Simulation summary

| formula | symmetry | system | functional | remark | result |
|---|---|---|---|---|---|
| monoclinic Fr₂N₂Br(010) slab | C2/m | film thickness 9.9 Å | r²SCAN | - | ionization energy 1.38 eV |
| tetragonal WRh | P4/mmm | - | PET-OMAD-S (machine-learned potential) | - | elastic stiffness constant C44 170.4 GPa; Poisson's ratio νH in the Hill approximation 0.280; polycrystalline longitudinal sound velocity 5.291 km s⁻¹; aggregate shear-wave velocity VS 2.923 km s⁻¹; θD^el 398.2 K |
| monoclinic Sr₂Pt₄Si₃ | C2 | Pt_Si× defect (5-fold site), 36-atom simulation cell, with respect to the elemental phases | GGA-PBEsol | - | formation enthalpy 0.82 eV |
| rhombohedral SnGe₃S₆SeTe | R3m | - | PET-OMat-S (machine-learned potential) | - | K0 45 GPa |
| Co3Ga4 | R-3m | - | r2SCAN+rVV10 | - | ΔHf -0.19 eV per atom |
| tetragonal Sc₃AgIn₂(110) slab | P4/mmm | film thickness 4.7 Å | rMS-RPBEl | - | mean density of states in a window of roughly ±0.2 eV centred on EF 1.205 states/eV per atom |
| orthorhombic CsNa₂TaSe₂S₂ | Fmm2 | - | r²SCAN | - | V/N 30.9 Å3/atom |
| Co3NiCu2 | Pm | - | EAM (force field) | - | V/N 11.3 Å3/atom |
| Au5Ag6Cu | Immm | neutral Au vacancy (site 3 of 3), 36-atom cell, from the pure elements | LDA | doubtful: it includes the strain energy of another functional's geometry | formation enthalpy 1.79 eV |
| tetragonal Ta₃B₂ | P4/mbm | - | HSE12s | - | mean density of states in a window of roughly ±0.2 eV centred on EF 0.226 states/eV per atom |
| monoclinic Sn₂Si₅ | C2/m | P_Si defect (site 2 of 5), 1 out of 30 | r²SCAN | - | substitution energy 0.48 eV |
| monoclinic Sb₆S₄Te₅ | C2/m | - | rev-vdW-DF2 | doubtful: it includes the strain energy of another functional's geometry | ΔHf -0.17 eV per atom |
| cubic nickel disilicide | Fm3̄m | Rh_Ni defect, 1 out of 8 | r²SCAN | - | substitution energy -0.57 eV |
| tetragonal CdPbAs₂ | I4̄2d | As_Cd× defect, cell size N_atoms = 32 | LDA | - | calculated electronic gap between occupied and empty levels 0.000 eV |
| Ca2YAgSe4 | P2/m | As substituting for Se (next to 2 Ag, 3 Ca and 1 Y), 1 in 16 | r2SCAN+rVV10 | - | total spin magnetic moment of the cell 1 μB; maximum local spin moment 0.272 μB |
| hcp nickel(101̄1) slab | - | film thickness 9.4 Å | vdW-DF2 | - | mean density of states in a window of roughly ±0.2 eV centred on EF 2.178 states/eV per atom; spin polarization around the Fermi energy -85.67 %; maximum local spin moment 0.722 μB |
| FeRh₂Al₈ | - | (001) slab, thickness ≈ 11 Å, indices referred to the ordered cell | SCAN+rVV10 | not the ground state; doubtful | work function φ 4.72 eV |
| monoclinic Y₂Co₂Ga | C2/m | Ge_Ga defect, 1 out of 6 | PBEsol+DMFT | - | maximum dynamically screened moment of a d shell in the paramagnetic state 0.336 μB; largest instantaneous d-shell moment m_inst 1.451 μB |
| orthorhombic Sc₄AsS₃ | Cmmm | - | GGA-PBEsol | - | mean density of states in a window of roughly ±0.4 eV centred on EF 0.458 states/eV per atom |
| cubic Y₂MnSe₄ | Fd3̄m | - | PBEsol+DMFT | - | maximum dynamically screened moment of a d shell in the paramagnetic state 4.781 μB; largest instantaneous d-shell moment m_inst 4.804 μB |
| orthorhombic Ba₂AuCu(010) slab | Amm2 | film thickness 11.3 Å | HSE | doubtful | mean density of states in a window of roughly ±0.2 eV centred on EF 0.700 states/eV per atom |
| tetragonal Hf₂Sn | I4/mcm | As_Sn defect, 1 out of 8 | OFR2 | - | substitution energy -1.39 eV |
| hexagonal Ta₂WMoP₄(112̄0) slab | P6̄m2 | film thickness 8.1 Å | r²SCAN | - | average nearest-neighbour interatomic distance 2.430 Å; geometric slab thickness excluding atomic radii 6.796 Å; minimum distance between any two atoms 2.375 Å |
| Zn2Ti3O8 | C2/m | neutral Li interstitial, 26-atom cell | r²SCAN | - | maximum local spin moment 0.177 μB |
| orthorhombic Sc₃CoCu₂(010) slab | Cmmm | film thickness 13.4 Å | GGA-PBEsol | doubtful | maximum local spin moment 0.314 μB |
| orthorhombic SnGe₇Se₇Te | Pmm2 | - | r²SCAN | - | unit-cell parameter a 3.936 Å; unit-cell parameter b 11.54 Å; lattice parameter c 8.691 Å |
| K2MnH6 | Fm-3m | Re substituting for Mn, 1 in 4 | GGA-PBEsol | - | total spin magnetic moment of the cell 10 μB; maximum local spin moment 2.469 μB |
| La2Pd4ZnAl3 | C222 | Tl substituting for Al (4-fold site), 1 in 9 | MACE-MPA-0 (machine-learned potential) | doubtful | substitution energy 0.81 eV |
| monoclinic InAuAs₂ | C2/m | - | HISS | - | mean density of states in a window of roughly ±0.4 eV centred on EF 0.191 states/eV per atom |
| tetragonal Cr₃B₂ | P4/mbm | - | SevenNet-l3i5 (machine-learned potential) | - | ΔHf -0.51 eV per atom |
| orthorhombic Mo₆Ag | Fmmm | - | r2SCAN+D3(BJ)-ATM | - | mean density of states in a window of roughly ±0.2 eV centred on EF 0.577 states/eV per atom |
| Cs2PbCrCl6 | I4/m | - | AM05 | - | mean density of states in a window of roughly ±0.4 eV centred on EF 0.204 states/eV per atom; spin polarization around the Fermi energy 100 %; maximum local spin moment 3.520 μB |